DFT-r2SCAN predicts that ZnPt₉V₂ in P4/mmm has a DOS(E_F) (with SOC) of 0.71 per eV per atom and an E_coh (SOC) of 5.24 eV per atom.
DFT-r2SCAN predicts that Co₂TaHf₂ in Immm has a DOS(E_F) (with SOC) of 0.82 per eV per atom and an E_coh (SOC) of 5.95 eV per atom.
r2SCAN+rVV10 predicts that La3AsTe2 in Immm has a DOS(E_F) (with SOC) of 0.49 per eV per atom.
DFT-r2SCAN gives Sn₄La₁₀N₃ in I4/mmm a DOS(E_F) (with SOC) of 0.66 per eV per atom.
DFT-r2SCAN predicts that Re3Tc in P63/mmc has a DOS(E_F) (with SOC) of 0.76 per eV per atom.
r2SCAN+rVV10 gives ThMnRbS₃ in Cmcm a DOS(E_F) (with SOC) of 0.20 per eV per atom.
DFT-r2SCAN predicts that SrNi4Sb12 in Im-3 has a DOS(E_F) (with SOC) of 0.67 per eV per atom.
r2SCAN+rVV10 predicts that PaCeRb₂Te₄ in P2/m has a DOS(E_F) (with SOC) of 0.62 per eV per atom.
DFT-r2SCAN predicts that Sr2MgRh4Sb3 in P-4m2 has a DOS(E_F) (with SOC) of 0.64 per eV per atom.
DFT-r2SCAN gives SrRhPtGa2 in I-4m2 a DOS(E_F) (with SOC) of 0.38 per eV per atom.
DFT-r2SCAN predicts that WIrP in Pnma has a DOS(E_F) (with SOC) of 0.14 per eV per atom and an E_coh (SOC) of 6.08 eV per atom.
DFT-r2SCAN gives Al₄IrNiSc₂ in Amm2 a DOS(E_F) (with SOC) of 0.52 per eV per atom and an E_coh (SOC) of 4.96 eV per atom.
DFT-r2SCAN predicts that Pt₃Pd₁₂Rh in P4/mmm has a DOS(E_F) (with SOC) of 1.46 per eV per atom.
r2SCAN+U predicts that CrCuTeO₆ in P4₂nm has a DOS(E_F) (with SOC) of 0.22 per eV per atom.
r2SCAN+rVV10 predicts that PbTe₃ in I4/mmm has a DOS(E_F) (with SOC) of 0.43 per eV per atom.
DFT-r2SCAN predicts that PdRh₄Sr₂Sb₃ in P-4m2 has a DOS(E_F) (with SOC) of 0.78 per eV per atom.